Computed values

With r2SCAN, we obtain for the (101) surface of SrRhGe (Pnma) a work function of 2.10 eV.

With PBE, we obtain for a (112)-oriented surface of Ni₂B₂O (I4/mmm) (spin-restricted) a work function of 4.67 eV.

Calculations on the (201) surface of BaPt2As2 (P4/nmm) with r2SCAN yield a work function of 3.96 eV.

Calculations on a (111)-oriented surface of L12 WCo₃ with PBE yield a work function of 5.14 eV.

With PBE, we obtain for a (112̄1)-oriented surface of BaPt (P6̄m2) a work function of 2.06 eV.

Calculations on a (100)-oriented surface of ZrIr₂Zn (Fm3̄m) with r2SCAN yield a work function of 4.02 eV.

Calculations on a (112̄2)-oriented surface of ThAuSi (P6̄m2) with r2SCAN yield a work function of 3.53 eV.

With r2SCAN, we obtain for a (110)-oriented surface of LiPtIn₂ (Fm3̄m) a work function of 3.83 eV.

Calculations on a (101)-oriented surface of La₂ON (I4₁/amd) with r2SCAN yield a work function of 2.32 eV.

With PBE, we obtain for a (103)-oriented surface of BiTh₂N₂ (I4/mmm) a work function of 3.20 eV.

Calculations on a (001)-oriented surface of Na₂Sc₄Pd₅ (I4/mmm) with r²SCAN+rVV10 yield a work function of 2.63 eV.

Calculations on a (101)-oriented surface of AcPt₂Si₂ (P4/nmm) with r2SCAN yield a work function of 2.84 eV.